Formula, Space group, System, Method, Result
MgZnSSe, P3m1, "neutral S vacancy, 36-atom cell", hybrid DFT (HSE06), theoretical width of the largest electronic gap close to EF 2.430 eV; theoretical HOMO-LUMO gap 2.430 eV
ordered W0.5Mo0.5Se2, Cm, -, PET-OMat-S+D3(BJ) (machine-learned potential), atomic volume 20 Å³ per atom